Simulation summary

HSE predicts that the (110) surface of Ni3In4 in C2/m (3.9 Å film) has a calculated bandgap of 0.00 eV.
HSE12s gives BaSrNb₄O₁₂ (SBN50) in No. 10 a calculated bandgap of 4.32 eV. In the lab, Ba0.5Sr0.5Nb2O6 (alloy, P4bm) shows an optical gap of 3.4 eV (indirect, with tail to 2.6 eV, photoelectrolysis quantum efficiency).
HSE predicts that a slab cut parallel to the (10-10) plane of In₂La₆Sb (thickness t ≈ 8 Å (ordered-cell indices), Ga substitution at the outermost In sites) has a calculated bandgap of 0.00 eV.
HSE gives a slab cut parallel to the (001) plane of Ag₄Cu (~11 Å thick ({103} of the parent tetragonal lattice)) a calculated bandgap of 0.00 eV.